DFT results

gaseous ZrCpH2⁺, singlet, cation of: (cyclopentadienyl)dihydridozirconium by ωB97X-D3(BJ) => zero-point energy 2.677 eV
gaseous Mo(C2H4)(CO)2, name: dicarbonyl(ethylene)molybdenum by ωB97X-D3(BJ) => zero-point energy 1.916 eV
gaseous Mo(OH), name: hydroxomolybdenum by ωB97X-D3(BJ) => zero-point energy 0.321 eV
gaseous SiH3(Me-amd)⁺, doublet, rearranged, cation of: (N,N'-dimethylacetamidinato)silane by ωB97X-D3(BJ) => zero-point energy 4.440 eV
gaseous BiCl3, name: bismuth trichloride by ωB97X-D3(BJ) => zero-point energy 0.088 eV
gaseous InClBr, name: bromochloroindium by ωB97X-D3(BJ) => zero-point energy 0.042 eV
gaseous SiCl3(NSi2H6)⁻, doublet, anion of: trichloro(disilylamino)silane by ωB97X-D3(BJ) => zero-point energy 1.718 eV
gaseous Co(MeCp)H⁻, triplet, anion of: hydrido(methylcyclopentadienyl)cobalt by ωB97X-D3(BJ) => zero-point energy 3.106 eV
gaseous Zr(OEt)4⁻, doublet, anion of: tetraethoxozirconium by ωB97X-D3(BJ) (remark: the ion is at best metastable) => zero-point energy 7.562 eV
gaseous TaCl2(NMe2), name: dichloro(dimethylamido)tantalum by ωB97X-D3(BJ) (remark: a ground state's spin is unsure) => zero-point energy 2.307 eV
gaseous ZrCl3(Me-amd)⁻, doublet, anion of: trichloro(N,N'-dimethylacetamidinato)zirconium by ωB97X-D3(BJ) => zero-point energy 3.662 eV
gaseous ScI2⁻, singlet, anion of: scandium diiodide by ωB97X-D3(BJ) => zero-point energy 0.031 eV
gaseous IrO2(OH), name: hydroxodioxoiridium by ωB97X-D3(BJ) => zero-point energy 0.561 eV, lowest harmonic wavenumber 233 cm-1, highest harmonic wavenumber 3804 cm-1
gaseous SiH(SH), name: hydrido(sulfanyl)silicon by ωB97X-D3(BJ) => zero-point energy 0.471 eV
gaseous Ru(allyl)I⁺, doublet, cation of: (allyl)iodoruthenium by ωB97X-D3(BJ) (remark: a ground state's spin is unsure) => zero-point energy 1.977 eV
gaseous MoF4(OH)⁺, singlet, cation of: tetrafluoro(hydroxo)molybdenum by ωB97X-D3(BJ) (remark: a structure keeps a stray imaginary mode) => zero-point energy 0.593 eV, highest harmonic wavenumber 3706 cm-1
gaseous GeHF2Cl⁺, doublet, cation of: chlorodifluorogermane by ωB97X-D3(BJ) => zero-point energy 0.370 eV, lowest harmonic wavenumber 88 cm-1, highest harmonic wavenumber 2313 cm-1
gaseous YCl3(C2H4), name: trichloro(ethylene)yttrium by ωB97X-D3(BJ) => zero-point energy 1.534 eV
gaseous RuS2⁺, doublet, rearranged, cation of: ruthenium disulfide by ωB97X-D3(BJ) => zero-point energy 0.084 eV
gaseous Mg(OMe)2⁺, doublet, cation of: dimethoxomagnesium by ωB97X-D3(BJ) => zero-point energy 2.162 eV
gaseous V(OMe)2⁺, triplet, cation of: dimethoxovanadium by ωB97X-D3(BJ) => zero-point energy 2.296 eV
gaseous ReOCl2, name: dichlorooxorhenium by ωB97X-D3(BJ) => zero-point energy 0.152 eV
gaseous Ni(CO)3(N2), name: tricarbonyl(dinitrogen)nickel by ωB97X-D3(BJ) => zero-point energy 0.855 eV
gaseous Sn(vinyl)⁻, triplet, anion of: vinyltin by ωB97X-D3(BJ) => zero-point energy 1.089 eV, lowest harmonic wavenumber 215 cm-1, highest harmonic wavenumber 3143 cm-1